silicon (Si) [Fd-3m], Pd on Si's site at the Frank partial of interstitial type, Burgers vector 1/3⟨111⟩, line along ⟨110⟩, fault plane (111), core structure: 5/7 ring, with every atom fourfold, one defect per 15.4 Å of line | r2SCAN | distance from Pd to its nearest atom (at the core, charge 0): 2.33 Å | Löwdin charge of Pd (at the core, charge 0): 0.41 e | distance of its best site from the core's centre (charge 0): 1.1 Å | excess Voronoi volume of its best site in the clean core (charge 0): -3.9 %